Simulation summary

ruthenium (P63/mmc), interstitial-substitutional C-S pair (S on the Ru site), 96-site supercell, 1.77 Å apart, sharing no host neighbours, C beside 4 Ru; r²SCAN (remark: not checked against measurements; the interaction reaches far, so further shells and periodic images may matter); E_bind (> 0 attractive, < 0 repulsive): 0.586 eV